Calculations on CaMgAu2 (space group P4/mmm) (+1.2% shear strain between [100] and [001]) with DFT (r2SCAN) yield an avg. NN distance r_NN of 2.918 angstrom, a min. Au–1NN distance of 2.852 angstrom and a distance from gold to the furthest atom in its first coordination sphere of 3.470 angstrom. With DFT (PBEsol), we obtain for KPN2 (space group Fd-3m) (on the lattice of RbPN2) an avg. NN distance r_NN of 1.993 angstrom and a mean distance d_avg of the 20 nearest atoms from the K site of 3.161 angstrom. With hybrid DFT (HSE06), we obtain for LuAuO2 (space group P63/mmc, #194) (using the ScAuO2 cell parameters) (remark: doubtful: two programs disagree under PBEsol) an avg. NN distance r_NN of 2.021 angstrom. Calculations on V2RuNiSn2 (space group I-42d, #122) (using the Ta2RuNiSn2 cell parameters) with DFT (r2SCAN) yield an avg. NN distance r_NN of 2.572 angstrom and a mean distance d_avg of the 4 nearest atoms from the V site of 2.629 angstrom. Calculations on Pt2Ge (space group P-62m) (on the lattice of Ni2Ge) with DFT (r2SCAN) yield an avg. NN distance r_NN of 2.366 angstrom and a mean radius of the first coordination shell around the platinum site of 2.605 angstrom. With DFT (r2SCAN), we obtain for BaYPt2 (space group P4/mmm, #123) (using the CaYPt2 cell parameters) an avg. NN distance r_NN of 2.948 angstrom and a mean distance d_avg of the 14 nearest atoms from the Ba site of 3.310 angstrom. With DFT (r2SCAN), we obtain for Ga2AlB2P5 (space group Cm, #8) (using the Ga2AlB2As5 cell parameters) an avg. NN distance r_NN of 2.188 angstrom and a mean radius of the first coordination shell around the phosphorus site of 2.266 angstrom. With r²SCAN+D3(BJ), we obtain for HfZrSe2Te2 (space group C2/m, #12) (biaxially strained by -2.4% in the (100) plane, cell otherwise fixed) an avg. NN distance r_NN of 2.724 angstrom, a min. Hf–1NN distance of 2.651 angstrom and a distance from hafnium to the furthest atom in its first coordination sphere of 2.853 angstrom. With DFT (r2SCAN), we obtain for LaSbS2F2 (space group Pmn21, #31) (biaxially strained by +2.25% in the (001) plane, cell otherwise fixed) an avg. NN distance r_NN of 2.424 angstrom and a distance from lanthanum to the furthest atom in its first coordination sphere of 2.365 angstrom. With DFT (r2SCAN), we obtain for W (space group Pm-3n) (+2.4% biaxial strain in the (110) plane, other dimensions held) an avg. NN distance r_NN of 2.632 angstrom, a min. W–1NN distance of 2.557 angstrom and a distance from tungsten to the furthest atom in its first coordination sphere of 3.172 angstrom. With DFT (r2SCAN), we obtain for MgPt2Ni (space group Cmmm, #65) ([010], [100] shear strain component = +2.25%) an avg. NN distance r_NN of 2.652 angstrom, a min. Mg–1NN distance of 2.652 angstrom and a distance from magnesium to the furthest atom in its first coordination sphere of 2.821 angstrom. Calculations on Si7C (space group Pmm2) (+2.4% uniaxial strain along [010], other dimensions held) with DFT (r2SCAN) yield an avg. NN distance r_NN of 2.155 angstrom, a min. Si–1NN distance of 1.956 angstrom and a distance from silicon to the furthest atom in its first coordination sphere of 2.447 angstrom. Calculations on Eu2Fe4AsP3 (space group Amm2, #38) (using the Eu2Pd4AsP3 cell parameters) with DFT (PBEsol) yield an avg. NN distance r_NN of 2.469 angstrom and a mean distance d_avg of the 4 nearest atoms from the Fe site of 2.312 angstrom. With DFT (r2SCAN), we obtain for TiW2NbC2 (space group Pm, #6) (using the TiTa2NbC2 cell parameters) an avg. NN distance r_NN of 2.136 angstrom and a mean distance d_avg of the 3 nearest atoms from the W site of 2.132 angstrom. With DFT (r2SCAN), we obtain for CuZn2Ge (space group P63/mmc, #194) (using the IrZn2Ge cell parameters) an avg. NN distance r_NN of 2.520 angstrom and a mean distance d_avg of the 11 nearest atoms from the Cu site of 2.673 angstrom. With DFT (r2SCAN), we obtain for CdAlAsS (space group R3m) (on the lattice of CdAlSbS) an avg. NN distance r_NN of 2.491 angstrom and a mean distance d_avg of the 4 nearest atoms from the As site of 2.620 angstrom. With hybrid DFT (HSE06), we obtain for CsAg2ScP2O8 (space group P-3m1, #164) (using the CsK2ScP2O8 cell parameters) an avg. NN distance r_NN of 1.826 angstrom and a mean distance d_avg of the 7 nearest atoms from the Ag site of 2.860 angstrom. Calculations on MgZn4S3Te2 (space group Imm2) (on the lattice of CdZn4S3Te2) with hybrid DFT (HSE06) yield an avg. NN distance r_NN of 2.463 angstrom and a mean distance d_avg of the 4 nearest atoms from the Mg site of 2.615 angstrom. Calculations on Hf3VN (space group Pm-3m, #221) (using the Hf3TiN cell parameters) with DFT (r2SCAN) yield an avg. NN distance r_NN of 2.404 angstrom and a mean distance d_avg of the 12 nearest atoms from the V site of 3.140 angstrom. With DFT (r2SCAN), we obtain for Co2HfSi2 (space group I4/mmm, #139) (biaxially strained by +3% in the (100) plane, cell otherwise fixed) an avg. NN distance r_NN of 2.382 angstrom, a min. Si–1NN distance of 2.248 angstrom and a distance from silicon to the furthest atom in its first coordination sphere of 2.407 angstrom. Calculations on SrCaNBr (space group P63mc, #186) (using the SrCaNI cell parameters) with DFT (r2SCAN) yield an avg. NN distance r_NN of 2.763 angstrom and a mean distance d_avg of the 6 nearest atoms from the Br site of 3.334 angstrom. With DFT (r2SCAN), we obtain for SnHfSi2O8 (space group P2/m, #10) (using the SnGeSi2O8 cell parameters) an avg. NN distance r_NN of 1.788 angstrom and a mean distance d_avg of the 6 nearest atoms from the Hf site of 2.006 angstrom. Calculations on cuprite (Cu2O) (biaxially strained by +3% in the (110) plane, cell otherwise fixed) with DFT (r2SCAN) yield an avg. NN distance r_NN of 1.875 angstrom, a min. O–1NN distance of 1.873 angstrom and a distance from oxygen to the furthest atom in its first coordination sphere of 1.879 angstrom. With DFT (r2SCAN), we obtain for TaRuCo (space group P63/mmc, #194) (under uniaxial strain of +3% in the [0001] direction, other dimensions fixed) an avg. NN distance r_NN of 2.533 angstrom, a min. Co–1NN distance of 2.438 angstrom and a distance from cobalt to the furthest atom in its first coordination sphere of 2.792 angstrom.